Simulation summary

Within hybrid DFT (HSE06), orthorhombic V₅Si (100) in Cmmm, #65 (4.1 Å thick layer) is found to have an electron work function of 4.52 eV.
Within DFT (PBEsol), Va_In× in monoclinic Cs₂RbInI₄ in P2/m, #10 (supercell of 32 atoms) (remark: doubtful: the moment doesn't fit the electron count, so bands are partly filled on this k-mesh) is found to have a net spin magnetic moment per cell of 0.501 μ_B and a largest local spin magnetic moment μ_spin of 0.059 μ_B.
The (010) surface of Bi5Sb7 in Cm (19.9 Å film) was studied in hybrid DFT (HSE06), where its EA equals 4.13 eV.
Within vdW-DF2, orthorhombic Y₄Au₆SiGe in Fmm2, #42 is found to have a calculated E_g of 0.00 eV.
SrLaCuTe3 in P21/m was studied in DFT (PBEsol) (remark: without LO-TO splitting), where its ω_max(Γ) equals 156 cm⁻¹.
Ni_Cu in rhombohedral Ag₂CuAl₂ in R3m, #160 (1 of 7 replaced) was studied in SevenNet-0 (machine-learned potential), where its substitution energy equals -0.26 eV.
Zn_Mg (site 5 of 5) in monoclinic Mg₅In in C2, #5 (1 of 50 replaced) was studied in SevenNet-l3i5 (machine-learned potential), where its substitution energy equals 0.04 eV.
Within DFT (r2SCAN), monoclinic MgCd₄Se₂Te₃ (010) in Cm, #8 (8.9 Å thick layer) is found to have an EA of 3.81 eV.
orthorhombic Ca₃Cu₂O₅ (010) in Immm, #71 (5.7 Å thick layer) was studied in DFT (r2SCAN), where its calculated direct band gap equals 0.250 eV.
tetragonal Fe₂Pt₅Ni₃ (101) in P4/mmm, #123 (10.6 Å thick layer) was studied in DFT (PBEsol), where its net magnetic moment μ equals 0.99 Bohr magnetons per atom.
Within DFT (PBEsol), a (101̄0)-cut slab of ZrNi₂Si (ca. 10 Å thick, in the ordered crystal's own setting, outermost Ni sites occupied by Pd) is found to have an electron work function of 3.84 eV.
A neutral Zr-on-Au antisite (site 1 of 2) in Zr3Ti3Au2 in Pmm2 (32-atom cell) was studied in WC, where its density of states N(E) averaged over approximately E_F ± 0.4 eV equals 1.208 states/eV per atom.